DFT (LDA) gives anti-NiAs-type NbN (+0.8% uniaxial strain along [0001]) an average DOS within approximately ±0.2 eV of the Fermi level of 0.200 states/eV per atom, an average electron speed at the Fermi level of 4.702 10⁵ m/s, an energy relative to the unstrained structure of 1.120 meV per atom and a stress along the uniaxial loading direction (positive for tension) of 4.729 GPa.
DFT (LDA) predicts that tetragonal Al1 In2 Mg1 (space group I-4m2, tetragonal) (-3% biaxial strain in the (001) plane) has an average DOS within approximately ±0.2 eV of the Fermi level of 0.401 states/eV per atom, an average electron speed at the Fermi level of 12.93 10⁵ m/s and an average of the two in-plane principal stresses (tension taken as positive) of -0.879 GPa.
mBEEF predicts that monoclinic Hf3 S4 Te2 (space group C2/m, monoclinic) (-1% biaxial strain in the (100) plane) has an average DOS within approximately ±0.2 eV of the Fermi level of 0.137 states/eV per atom.
r2SCAN+SOC gives cubic Cu1 In1 La2 (space group Fm-3m, cubic) an average DOS within approximately ±0.2 eV of the Fermi level of 0.915 states/eV per atom and an average electron speed at the Fermi level of 2.377 10⁵ m/s.
DFT (r2SCAN) gives monoclinic Mo1 S4 Zr1 (space group Pm, monoclinic) (+1.5% biaxial strain in the (001) plane) an average DOS within approximately ±0.2 eV of the Fermi level of 0.599 states/eV per atom.
LDA (VWN) predicts that cubic Cu1 Mo6 Pt1 (space group Pm-3, cubic) has an average DOS within approximately ±0.2 eV of the Fermi level of 0.844 states/eV per atom.
SG4 predicts that TiTaW6 (space group Amm2) has an average DOS within approximately ±0.2 eV of the Fermi level of 0.603 states/eV per atom.
HSE12s predicts that rhombohedral Nb2 W5 (space group R-3m, rhombohedral) has an average DOS within approximately ±0.2 eV of the Fermi level of 0.356 states/eV per atom.